Computed values

When Fm-3m ZrO2(110) on Aea2 Si2CN4(100) is calculated with r²SCAN+rVV10, the work of separation (WoS) is 2.10 J/m^2, the d_min (film–substrate) is 1.64 Å and the interface dipole is -2.51 eV. When P4/mmm TiAl(001)/I-42d MgGeAs2(110) is calculated with r²SCAN+rVV10 (remark: this method failed a lab check: work of separation), the work of separation (WoS) is 3.17 J/m^2.